NiAl (Pm-3m), interstitial N, most stable site, N next to 2 Ni and 4 Al, N taken from NH3 with release of H2 by DFT (r2SCAN) (remark: not checked against measurements) => solution energy (without zero-point energy) 2.50 eV, solution energy (with zero-point energy) 2.08 eV
zirconium interstitial embedded in the layer of an unsupported 1T-ZrSe$_2$ monolayer by hybrid DFT (HSE06) (remark: depends on the cell's size; the same atoms are lower as another defect; not checked against measurements) => binding energy of the free neutral atom to the sheet (positive if bound) 4.67 eV
reaction Zn(C2H5)(acac)* → Zn(acac)* + C2H5* on Ir(111), acac: acetylacetonate by rev-vdW-DF2 => Zn-C distance in the transition state (breaking bond) 2.90 Å, magnitude of the transition state's imaginary frequency (rigid slab) 34 cm-1, net Bader charge on the adsorbate in the transition state 0.35 e, zero-point correction to the forward barrier -0.02 eV
amorphous Al2O3 with 7.2 OH per nm², reaction OH* + triazole → C2H2N3* + H2O (triazole = 1,2,4-triazole), 1.11 nm² cell, gas at 10 Pa by transition-state theory on HSE06-D3(BJ)//r2SCAN+rVV10 (remark: not checked against measurements; one patch of a glass that a learned potential made; other bonds change too; the slab has a lower form) => Arrhenius activation energy of desorption of the gaseous product (250 °C) 0.47 eV, log10 of the rate constant of desorption of the gaseous product in s⁻¹ (250 °C) 12.2
titanium disilicide (TiSi$_2$) (#70), cobalt on the titanium site (Co$_{\mathrm{Ti}}$), rich limits set by the pure elements or spontaneous vacancies, ignoring other compounds by DFT (r2SCAN) (remark: not checked against measurements) => solution energy (Ti-rich, Co from bulk Co) 2.14 eV, solution energy (Si-rich, Co from bulk Co) 0.56 eV
a-InGaO (In:Ga = 3:1), O atom (bonded to 3 In; 3.88 Å from the defect) at an O vacancy (charge 0; the missing O was bonded to 4 In; nearest metals In at 1.8 Å, In at 2.2 Å, In at 2.3 Å, In at 2.4 Å and Ga at 3.6 Å) by DFT (r2SCAN) (remark: not checked against measurements; a learned potential made the glass; with the core hole its sign may differ) => initial-state O 1s binding-energy shift (relative to its element's mean in the defect-free film) -0.44 eV, initial-state O 1s binding-energy shift (relative to the same atom without the defect) -0.22 eV
O_i in a-In-Zn-O (In:Zn = 1:3), at a site where it rests at charge 0 as a peroxide ion, with O bonded to Zn at 2.08 Å, In at 2.27 Å, and O bonded to Zn at 2.02 Å, Zn at 2.02 Å, Zn at 2.05 Å, Fermi level at the conduction band minimum, against ½O2 by DFT (r2SCAN) (remark: a learned potential made the glass; not checked against measurements, and a related check on crystals missed; a single hole may be bound too weakly; one site in one model; includes a lasting rearrangement of the glass) => formation energy (charge -1) 0.63 eV
an O vacancy with added F near the interface of amorphous Al2O3 on amorphous InGaZn4O7, 1.0 Å into the amorphous InGaZn4O7 from interface 1 by DFT (r2SCAN) (remark: one site in one model; a lower structure may be missing; not checked against measurements) => passivation reaction energy (negative if exothermic) exchanging atoms with F2 molecules (Fermi level at mid-gap of amorphous InGaZn4O7) -4.06 eV, passivation reaction energy (negative if exothermic) from HF, releasing 1/2 H2 (Fermi level at mid-gap of amorphous InGaZn4O7) -1.24 eV